Calculated properties

Formula & Space group & System & Method & Remark & Result \\
\hline
A-lanthanum sesquioxide & - & titanium incorporated on the lanthanum sublattice, ground-state configuration in each charge state & HSE & the supercell may bias an open shell's anisotropy; not checked against measurements & ε(+1/0) − E_VBM at ΔV/V = -1.5% (hydrostatic) 4.044 eV; ε(+1/0) − E_VBM at ΔV/V = +1.5% (hydrostatic) 4.120 eV; ε(+1/0) − E_VBM at -2% biaxial (001) strain 4.103 eV; ε(+1/0) − E_VBM at +2% biaxial (001) strain 3.993 eV; (+1/0) charge transition level above the VBM at -1% strain under uniaxial stress along [100], most favorable defect orientation 4.048 eV; (+1/0) charge transition level above the VBM at +1% strain under uniaxial stress along [100], most favorable defect orientation 4.056 eV \\
beta-trisilicon tetranitride & #176 & zinc incorporated on the silicon sublattice, ground-state configuration in each charge state & HSE & the supercell may bias an open shell's anisotropy; not checked against measurements & ε(-1/-2) − E_VBM at ΔV/V = -1.5% (hydrostatic) 1.495 eV; ε(-1/-2) − E_VBM at ΔV/V = +1.5% (hydrostatic) 1.477 eV; ε(-1/-2) − E_VBM at -2% biaxial (001) strain 1.420 eV; ε(-1/-2) − E_VBM at +2% biaxial (001) strain 1.570 eV; (-1/-2) charge transition level above the VBM at -1% strain under uniaxial stress along [100], most favorable defect orientation 1.488 eV; (-1/-2) charge transition level above the VBM at +1% strain under uniaxial stress along [100], most favorable defect orientation 1.501 eV \\
rutile germanium(IV) oxide & #136 & silver incorporated on the germanium sublattice, ground-state configuration in each charge state & HSE & the supercell may bias an open shell's anisotropy; not checked against measurements & ε(0/-1) − E_VBM at ΔV/V = -1.5% (hydrostatic) 1.527 eV; ε(0/-1) − E_VBM at ΔV/V = +1.5% (hydrostatic) 1.445 eV; ε(0/-1) − E_VBM at -2% biaxial (001) strain 1.477 eV; ε(0/-1) − E_VBM at +2% biaxial (001) strain 1.528 eV; CTL (0/-1) referenced to the valence band edge at -1% strain, uniaxial loading along [100] 1.488 eV; CTL (0/-1) referenced to the valence band edge at +1% strain, uniaxial loading along [100] 1.494 eV \\
diamond cubic Si & Fd-3m & Al on Si's site next to Al on Si's site, in its lowest form at each charge & HSE & - & ε(0/-1) − E_VBM at ΔV/V = -1.5% (hydrostatic) 0.469 eV; ε(0/-1) − E_VBM at ΔV/V = +1.5% (hydrostatic) 0.490 eV; Ev-referenced 0/-1 charge-state transition energy at -2% biaxial strain in the (001) plane, most favourable orientation 0.413 eV; Ev-referenced 0/-1 charge-state transition energy at +2% biaxial strain in the (001) plane, most favourable orientation 0.354 eV; (0/-1) charge transition level above the VBM at -1% strain under uniaxial stress along [110], most favorable defect orientation 0.431 eV; (0/-1) charge transition level above the VBM at +1% strain under uniaxial stress along [110], most favorable defect orientation 0.462 eV \\
monoclinic hafnium(IV) oxide & - & rhodium incorporated on the hafnium sublattice, ground-state configuration in each charge state & HSE & the spin is unsure; the supercell may bias an open shell's anisotropy; not checked against measurements & ε(+1/0) − E_VBM at ΔV/V = -1.5% (hydrostatic) 0.884 eV; ε(+1/0) − E_VBM at ΔV/V = +1.5% (hydrostatic) 0.909 eV; ε(+1/0) − E_VBM at -2% biaxial (001) strain 0.997 eV; ε(+1/0) − E_VBM at +2% biaxial (001) strain 0.817 eV; CTL (+1/0) referenced to the valence band edge at -1% strain, uniaxial loading along [100] 0.925 eV; CTL (+1/0) referenced to the valence band edge at +1% strain, uniaxial loading along [100] 0.861 eV \\
4H-SiC & P63mc & Co on Si's site, in its lowest form at each charge & HSE & the spin is unsure; not checked against measurements & ε(0/-1) − E_VBM at ΔV/V = -1.5% (hydrostatic) 1.339 eV; ε(0/-1) − E_VBM at ΔV/V = +1.5% (hydrostatic) 1.241 eV; ε(0/-1) − E_VBM at -2% biaxial (001) strain 1.490 eV; ε(0/-1) − E_VBM at +2% biaxial (001) strain 0.956 eV; (0/-1) charge transition level above the VBM at -1% strain under uniaxial stress along [100], most favorable defect orientation 1.263 eV; (0/-1) charge transition level above the VBM at +1% strain under uniaxial stress along [100], most favorable defect orientation 1.195 eV \\
corundum (aluminum(III) oxide) & - & germanium incorporated on the aluminum sublattice, ground-state configuration in each charge state & HSE & not checked against measurements & ε(+1/-1) − E_VBM at ΔV/V = -1.5% (hydrostatic) 5.773 eV; ε(+1/-1) − E_VBM at ΔV/V = +1.5% (hydrostatic) 5.515 eV; ε(+1/-1) − E_VBM at -2% biaxial (001) strain 5.932 eV; ε(+1/-1) − E_VBM at +2% biaxial (001) strain 5.140 eV; CTL (+1/-1) referenced to the valence band edge at -1% strain, uniaxial loading along [100] 5.691 eV; CTL (+1/-1) referenced to the valence band edge at +1% strain, uniaxial loading along [100] 5.552 eV \\
germanium & - & lattice vacancy complexed with an interstitial oxygen atom, ground-state configuration in each charge state & HSE & - & ε(-1/-2) − E_VBM at ΔV/V = -1.5% (hydrostatic) 0.609 eV; ε(-1/-2) − E_VBM at ΔV/V = +1.5% (hydrostatic) 0.569 eV; Ev-referenced -1/-2 charge-state transition energy at -2% biaxial strain in the (001) plane, most favourable orientation 0.605 eV; Ev-referenced -1/-2 charge-state transition energy at +2% biaxial strain in the (001) plane, most favourable orientation 0.395 eV; (-1/-2) charge transition level above the VBM at -1% strain under uniaxial stress along [110], most favorable defect orientation 0.508 eV; (-1/-2) charge transition level above the VBM at +1% strain under uniaxial stress along [110], most favorable defect orientation 0.546 eV \\
gallium monoarsenide & - & gallium vacancy, ground-state configuration in each charge state & HSE & - & ε(-2/-3) − E_VBM at ΔV/V = -1.5% (hydrostatic) 0.711 eV; ε(-2/-3) − E_VBM at ΔV/V = +1.5% (hydrostatic) 0.720 eV; Ev-referenced -2/-3 charge-state transition energy at +2% biaxial strain in the (001) plane, most favourable orientation 0.596 eV; (-2/-3) charge transition level above the VBM at -1% strain under uniaxial stress along [110], most favorable defect orientation 0.680 eV; (-2/-3) charge transition level above the VBM at +1% strain under uniaxial stress along [110], most favorable defect orientation 0.699 eV \\
indium monophosphide & - & phosphorus interstitial, ground-state configuration in each charge state & HSE & - & ε(0/-1) − E_VBM at ΔV/V = -1.5% (hydrostatic) 1.280 eV; (0/-1) charge transition level above the VBM at -1% strain under uniaxial stress along [110], most favorable defect orientation 1.242 eV; (0/-1) charge transition level above the VBM at +1% strain under uniaxial stress along [110], most favorable defect orientation 1.254 eV \\
aluminium nitride & - & carbon incorporated on the nitrogen sublattice complexed with oxygen incorporated on the nitrogen sublattice, ground-state configuration in each charge state & HSE & the pair may not be bound; not checked against measurements & ε(+2/+1) − E_VBM at ΔV/V = -1.5% (hydrostatic) 0.185 eV; ε(+2/+1) − E_VBM at ΔV/V = +1.5% (hydrostatic) 0.235 eV; ε(+2/+1) − E_VBM at +2% biaxial (001) strain 0.052 eV; (+2/+1) charge transition level above the VBM at -1% strain under uniaxial stress along [100], most favorable defect orientation 0.279 eV; (+2/+1) charge transition level above the VBM at +1% strain under uniaxial stress along [100], most favorable defect orientation 0.197 eV \\
wurtzite GaN & P63mc & Cr on Ga's site, in its lowest form at each charge & HSE & not checked against measurements & ε(+1/0) − E_VBM at ΔV/V = -1.5% (hydrostatic) 2.073 eV; ε(+1/0) − E_VBM at ΔV/V = +1.5% (hydrostatic) 2.000 eV; ε(+1/0) − E_VBM at -2% biaxial (001) strain 2.105 eV; ε(+1/0) − E_VBM at +2% biaxial (001) strain 1.823 eV; (+1/0) charge transition level above the VBM at -1% strain under uniaxial stress along [100], most favorable defect orientation 1.984 eV; (+1/0) charge transition level above the VBM at +1% strain under uniaxial stress along [100], most favorable defect orientation 1.955 eV \\
diamond (carbon) & - & substitutional rhodium, ground-state configuration in each charge state & HSE & - & ε(+1/0) − E_VBM at ΔV/V = -1.5% (hydrostatic) 2.908 eV; ε(+1/0) − E_VBM at ΔV/V = +1.5% (hydrostatic) 2.860 eV; Ev-referenced +1/0 charge-state transition energy at -2% biaxial strain in the (001) plane, most favourable orientation 2.737 eV; Ev-referenced +1/0 charge-state transition energy at +2% biaxial strain in the (001) plane, most favourable orientation 2.479 eV; (+1/0) charge transition level above the VBM at -1% strain under uniaxial stress along [110], most favorable defect orientation 2.801 eV; (+1/0) charge transition level above the VBM at +1% strain under uniaxial stress along [110], most favorable defect orientation 2.731 eV \\
rutile SnO2 & P42/mnm & Ga on Sn's site, in its lowest form at each charge & HSE & the supercell may bias an open shell's anisotropy; not checked against measurements & ε(0/-1) − E_VBM at ΔV/V = -1.5% (hydrostatic) 0.668 eV; ε(0/-1) − E_VBM at ΔV/V = +1.5% (hydrostatic) 0.699 eV; ε(0/-1) − E_VBM at -2% biaxial (001) strain 0.673 eV; ε(0/-1) − E_VBM at +2% biaxial (001) strain 0.701 eV; CTL (0/-1) referenced to the valence band edge at -1% strain, uniaxial loading along [100] 0.684 eV; CTL (0/-1) referenced to the valence band edge at +1% strain, uniaxial loading along [100] 0.688 eV \\
rhombohedral perovskite lanthanum aluminium oxide & - & aluminum–oxygen divacancy, ground-state configuration in each charge state & HSE & rough, as the host's stress is far from linear; the supercell may bias an open shell's anisotropy; not checked against measurements & ε(-1/-2) − E_VBM at ΔV/V = -1.5% (hydrostatic) 4.299 eV; ε(-1/-2) − E_VBM at ΔV/V = +1.5% (hydrostatic) 4.262 eV; ε(-1/-2) − E_VBM at +2% biaxial (001) strain 4.166 eV; (-1/-2) charge transition level above the VBM at -1% strain under uniaxial stress along [100], most favorable defect orientation 4.205 eV; (-1/-2) charge transition level above the VBM at +1% strain under uniaxial stress along [100], most favorable defect orientation 4.225 eV \\
indium gallium zinc oxide & #10 & zinc-on-gallium antisite defect, chemically ordered cations, lowest-energy relaxed structure in each charge state & HSE & the supercell may bias an open shell's anisotropy; not checked against measurements & ε(+1/0) − E_VBM at ΔV/V = -1.5% (hydrostatic) 0.038 eV; ε(+1/0) − E_VBM at ΔV/V = +1.5% (hydrostatic) 0.138 eV; ε(+1/0) − E_VBM at -2% biaxial (001) strain 0.123 eV; ε(+1/0) − E_VBM at +2% biaxial (001) strain 0.061 eV; CTL (+1/0) referenced to the valence band edge at -1% strain, uniaxial loading along [100] 0.101 eV; CTL (+1/0) referenced to the valence band edge at +1% strain, uniaxial loading along [100] 0.070 eV \\
β-gallium sesquioxide & #12 & carbon incorporated on the oxygen sublattice complexed with fluorine incorporated on the oxygen sublattice, ground-state configuration in each charge state & HSE & its two charges lie on unlike sites or axes; not checked against measurements & ε(+1/-1) − E_VBM at ΔV/V = -1.5% (hydrostatic) 3.176 eV; ε(+1/-1) − E_VBM at ΔV/V = +1.5% (hydrostatic) 3.094 eV; ε(+1/-1) − E_VBM at -2% biaxial (001) strain 3.077 eV; ε(+1/-1) − E_VBM at +2% biaxial (001) strain 3.090 eV; CTL (+1/-1) referenced to the valence band edge at -1% strain, uniaxial loading along [100] 3.123 eV; CTL (+1/-1) referenced to the valence band edge at +1% strain, uniaxial loading along [100] 3.143 eV \\
HfZrO4 & Pc & C on O's site next to interstitial H, an ordered alloy, in its lowest form at each charge & HSE & its two charges lie on unlike sites or axes; not checked against measurements & ε(-1/-3) − E_VBM at ΔV/V = -1.5% (hydrostatic) 4.881 eV; ε(-1/-3) − E_VBM at ΔV/V = +1.5% (hydrostatic) 4.795 eV; ε(-1/-3) − E_VBM at -2% biaxial (001) strain 4.839 eV; ε(-1/-3) − E_VBM at +2% biaxial (001) strain 4.788 eV; CTL (-1/-3) referenced to the valence band edge at -1% strain, uniaxial loading along [100] 4.807 eV; CTL (-1/-3) referenced to the valence band edge at +1% strain, uniaxial loading along [100] 4.862 eV \\
hafnium(IV) silicate & #141 & phosphorus incorporated on the silicon sublattice, ground-state configuration in each charge state & HSE & not checked against measurements & ε(+1/-1) − E_VBM at ΔV/V = -1.5% (hydrostatic) 5.816 eV; ε(+1/-1) − E_VBM at ΔV/V = +1.5% (hydrostatic) 5.672 eV; ε(+1/-1) − E_VBM at -2% biaxial (001) strain 5.763 eV; ε(+1/-1) − E_VBM at +2% biaxial (001) strain 5.716 eV; (+1/-1) charge transition level above the VBM at -1% strain under uniaxial stress along [100], most favorable defect orientation 5.747 eV; (+1/-1) charge transition level above the VBM at +1% strain under uniaxial stress along [100], most favorable defect orientation 5.741 eV \\
zinc-blende ZnS & #216 & phosphorus incorporated on the sulfur sublattice, ground-state configuration in each charge state & HSE & not checked against measurements & ε(0/-1) − E_VBM at ΔV/V = -1.5% (hydrostatic) 0.838 eV; ε(0/-1) − E_VBM at ΔV/V = +1.5% (hydrostatic) 0.854 eV; Ev-referenced 0/-1 charge-state transition energy at -2% biaxial strain in the (001) plane, most favourable orientation 0.834 eV; Ev-referenced 0/-1 charge-state transition energy at +2% biaxial strain in the (001) plane, most favourable orientation 0.811 eV; (0/-1) charge transition level above the VBM at -1% strain under uniaxial stress along [110], most favorable defect orientation 0.831 eV; (0/-1) charge transition level above the VBM at +1% strain under uniaxial stress along [110], most favorable defect orientation 0.836 eV \\
bixbyite diindium trioxide & - & bismuth incorporated on the indium sublattice, ground-state configuration in each charge state & HSE & the supercell may bias an open shell's anisotropy; not checked against measurements & ε(+1/0) − E_VBM at ΔV/V = -1.5% (hydrostatic) 1.817 eV; ε(+1/0) − E_VBM at ΔV/V = +1.5% (hydrostatic) 1.712 eV; Ev-referenced +1/0 charge-state transition energy at -2% biaxial strain in the (001) plane, most favourable orientation 1.786 eV; Ev-referenced +1/0 charge-state transition energy at +2% biaxial strain in the (001) plane, most favourable orientation 1.650 eV; (+1/0) charge transition level above the VBM at -1% strain under uniaxial stress along [110], most favorable defect orientation 1.751 eV; (+1/0) charge transition level above the VBM at +1% strain under uniaxial stress along [110], most favorable defect orientation 1.731 eV \\
zinc-blende GaP & F-43m & N on P's site next to interstitial H, in its lowest form at each charge & HSE & not checked against measurements & ε(+1/0) − E_VBM at ΔV/V = -1.5% (hydrostatic) 1.328 eV; ε(+1/0) − E_VBM at ΔV/V = +1.5% (hydrostatic) 1.357 eV; Ev-referenced +1/0 charge-state transition energy at -2% biaxial strain in the (001) plane, most favourable orientation 1.241 eV; Ev-referenced +1/0 charge-state transition energy at +2% biaxial strain in the (001) plane, most favourable orientation 1.231 eV; (+1/0) charge transition level above the VBM at -1% strain under uniaxial stress along [110], most favorable defect orientation 1.266 eV; (+1/0) charge transition level above the VBM at +1% strain under uniaxial stress along [110], most favorable defect orientation 1.305 eV \\
m-zirconium(IV) oxide & - & fluorine incorporated on the oxygen sublattice complexed with silicon incorporated on the zirconium sublattice, ground-state configuration in each charge state & HSE & its two charges lie on unlike sites or axes; not checked against measurements & ε(+1/-1) − E_VBM at ΔV/V = -1.5% (hydrostatic) 4.853 eV; ε(+1/-1) − E_VBM at ΔV/V = +1.5% (hydrostatic) 4.661 eV; ε(+1/-1) − E_VBM at -2% biaxial (001) strain 5.080 eV; ε(+1/-1) − E_VBM at +2% biaxial (001) strain 4.484 eV; CTL (+1/-1) referenced to the valence band edge at -1% strain, uniaxial loading along [100] 4.827 eV; CTL (+1/-1) referenced to the valence band edge at +1% strain, uniaxial loading along [100] 4.665 eV \\
quartz (silicon(IV) oxide) & #154 & phosphorus incorporated on the silicon sublattice complexed with an oxygen interstitial, ground-state configuration in each charge state & HSE & the supercell may bias an open shell's anisotropy; not checked against measurements & ε(0/-1) − E_VBM at ΔV/V = -1.5% (hydrostatic) 3.156 eV; ε(0/-1) − E_VBM at ΔV/V = +1.5% (hydrostatic) 3.084 eV; ε(0/-1) − E_VBM at -2% biaxial (001) strain 3.360 eV; ε(0/-1) − E_VBM at +2% biaxial (001) strain 2.869 eV; (0/-1) charge transition level above the VBM at -1% strain under uniaxial stress along [100], most favorable defect orientation 3.178 eV; (0/-1) charge transition level above the VBM at +1% strain under uniaxial stress along [100], most favorable defect orientation 3.051 eV \\
zinc-blende SiGe & #216 & zinc incorporated on the silicon sublattice, ordered alloy, lowest-energy configuration for each charge state & HSE & not checked against measurements & ε(0/-1) − E_VBM at ΔV/V = -1.5% (hydrostatic) 0.138 eV; ε(0/-1) − E_VBM at ΔV/V = +1.5% (hydrostatic) 0.144 eV; Ev-referenced 0/-1 charge-state transition energy at -2% biaxial strain in the (001) plane, most favourable orientation 0.108 eV; (0/-1) charge transition level above the VBM at -1% strain under uniaxial stress along [110], most favorable defect orientation 0.053 eV; (0/-1) charge transition level above the VBM at +1% strain under uniaxial stress along [110], most favorable defect orientation 0.124 eV \\
aluminium arsenide & - & germanium incorporated on the aluminum sublattice, ground-state configuration in each charge state & HSE & not checked against measurements & ε(+1/0) − E_VBM at ΔV/V = -1.5% (hydrostatic) 1.883 eV; ε(+1/0) − E_VBM at ΔV/V = +1.5% (hydrostatic) 1.810 eV; ε(+1/0) − E_VBM at -2% biaxial (001) strain 1.808 eV; ε(+1/0) − E_VBM at +2% biaxial (001) strain 1.656 eV; CTL (+1/0) referenced to the valence band edge at -1% strain, uniaxial loading along [110] 1.794 eV; CTL (+1/0) referenced to the valence band edge at +1% strain, uniaxial loading along [110] 1.799 eV \\
zinc monoxide & - & nitrogen incorporated on the oxygen sublattice complexed with the oxygen vacancy, ground-state configuration in each charge state & HSE & its two charges lie on unlike sites or axes; not checked against measurements & ε(+1/-1) − E_VBM at ΔV/V = -1.5% (hydrostatic) 2.054 eV; ε(+1/-1) − E_VBM at ΔV/V = +1.5% (hydrostatic) 2.311 eV; ε(+1/-1) − E_VBM at -2% biaxial (001) strain 1.948 eV; ε(+1/-1) − E_VBM at +2% biaxial (001) strain 2.424 eV; (+1/-1) charge transition level above the VBM at -1% strain under uniaxial stress along [100], most favorable defect orientation 2.138 eV; (+1/-1) charge transition level above the VBM at +1% strain under uniaxial stress along [100], most favorable defect orientation 2.207 eV \\
BN & F-43m & vacancy of N, in its lowest form at each charge & HSE & not checked against measurements & ε(+1/0) − E_VBM at ΔV/V = -1.5% (hydrostatic) 4.617 eV; ε(+1/0) − E_VBM at ΔV/V = +1.5% (hydrostatic) 4.653 eV; Ev-referenced +1/0 charge-state transition energy at -2% biaxial strain in the (001) plane, most favourable orientation 4.154 eV; (+1/0) charge transition level above the VBM at -1% strain under uniaxial stress along [110], most favorable defect orientation 4.490 eV; (+1/0) charge transition level above the VBM at +1% strain under uniaxial stress along [110], most favorable defect orientation 4.552 eV \\